1. tetragonal VBO4 [#82]: PBEsol shear modulus 20 GPa, Young's modulus 43 GPa
2. Bi2CdS4 [R-3m]: r²SCAN+D4 shear modulus 20 GPa, Young's modulus 52 GPa
3. monoclinic magnesium zinc chloride MgZnCl4 [#14]: r2SCAN shear modulus 12 GPa, Young's modulus 29 GPa
4. monoclinic cesium indium antimonide Cs6InSb3 [#11]: r²SCAN+rVV10 shear modulus 8 GPa, Young's modulus 20 GPa
5. Ag7Mg3Co7Pt3Au6O26 [R3]: r²SCAN+U shear modulus 58 GPa, Young's modulus 155 GPa
6. rhombohedral magnesium cadmium selenide Mg3Cd5Se16 [#148]: r²SCAN+rVV10 shear modulus 27 GPa, Young's modulus 70 GPa
7. monoclinic CsTaMoReTe3 [#11]: r2SCAN shear modulus 15 GPa, Young's modulus 38 GPa
8. HfVO3 [R3c]: r²SCAN+U shear modulus 77 GPa, Young's modulus 203 GPa
9. monoclinic cobalt manganese oxide Co3Mn7O11 [#4]: r²SCAN+U shear modulus 31 GPa, Young's modulus 87 GPa
10. orthorhombic lithium holmium oxide LiHo2O3 [#71]: r2SCAN shear modulus 107 GPa, Young's modulus 264 GPa
11. cubic TiAl3: r2SCAN shear modulus 79 GPa, Young's modulus 194 GPa; vs expt.: TiAl3 (tI8, I4/mmm): shear modulus 93 GPa (polycrystal, average of single-crystal constants); TiAl3 (I4/mmm): Young's modulus 215 GPa
12. orthorhombic AgCdGaTeSe2 [#20]: r2SCAN shear modulus 17 GPa, Young's modulus 45 GPa
13. orthorhombic cobalt zinc boride Co7ZnB4 [#38]: r2SCAN shear modulus 121 GPa, Young's modulus 312 GPa
14. LT-HfMo2O8: r²SCAN+rVV10 shear modulus 27 GPa, Young's modulus 72 GPa
15. rhombohedral lithium zirconium nitride Li2Zr3N4 [#166]: r2SCAN shear modulus 139 GPa, Young's modulus 343 GPa
16. hexagonal copper germanide Cu3Ge [#194]: r2SCAN shear modulus 51 GPa, Young's modulus 137 GPa
17. triclinic lanthanum bismuth vanadium oxide La2BiV3O12 [#2]: r2SCAN shear modulus 45.4 GPa, Young's modulus 122 GPa
18. tolbachite (CuCl2) [#12]: r²SCAN+rVV10 shear modulus 12 GPa, Young's modulus 32 GPa
19. BiNbO4 [C2/c]: r²SCAN+rVV10 shear modulus 55 GPa, Young's modulus 148 GPa
20. orthorhombic Sc3GeTe2 [#71]: r²SCAN+rVV10 shear modulus 46 GPa, Young's modulus 114 GPa
21. trigonal strontium zinc nitride SrZn2N2 [#164]: r2SCAN shear modulus 83 GPa, Young's modulus 203 GPa
22. cubic magnesium indium nitride Mg3InN [#221]: r2SCAN shear modulus 51 GPa, Young's modulus 125 GPa
23. Pd3Au2Cd [P-3m1]: r2SCAN shear modulus 35 GPa, Young's modulus 97 GPa
24. CsRb4SnP3 [P21/c]: r²SCAN+rVV10 shear modulus 11 GPa, Young's modulus 28 GPa
25. tetragonal tungsten boride W2B [#140]: r2SCAN shear modulus 171 GPa, Young's modulus 442 GPa
26. orthorhombic V4WB2P2 [#64]: PBEsol shear modulus 107 GPa, Young's modulus 278 GPa
27. monoclinic mercury sulfide HgS [#15]: r2SCAN shear modulus 11 GPa, Young's modulus 27 GPa
28. monoclinic zinc indium tin nitride ZnIn3SnN5 [#4]: r²SCAN+rVV10 shear modulus 60 GPa, Young's modulus 158 GPa
29. wurtzite CdS [#186]: r2SCAN shear modulus 17 GPa, Young's modulus 47 GPa; vs expt.: shear modulus 15 GPa (hexagonal, polycrystal, 293 K), Young's modulus 42 GPa
30. monoclinic tin molybdenum oxide SnMoO4 [#14]: r2SCAN shear modulus 114 GPa, Young's modulus 294 GPa
31. hexagonal scandium aluminum oxide ScAlO3 [#186]: r2SCAN shear modulus 109 GPa, Young's modulus 279 GPa; vs expt.: ScAlO3 (perovskite, Pnma): shear modulus 140 GPa (isotropic aggregate)
32. monoclinic potassium iron oxide K2FeO3 [#15]: r²SCAN+U shear modulus 24 GPa, Young's modulus 63 GPa